First-principles data

Q: What does r²SCAN+rVV10 give for a sheet of BiSb2GaTe6 (space group P1) (1 layer) (remark: doubtful: it includes the strain energy of another functional's geometry)?
A: The formation enthalpy is -0.11 eV atom⁻¹.

Task: estimate the GGA-PBEsol result for a neutral B self-interstitial in RaB2SnO6 (space group R-3, rhombohedral) (40 atoms per supercell).
Answer: net spin magnetization integrated over the cell 1 μ_B and max. atomic spin moment ms 0.493 μ_B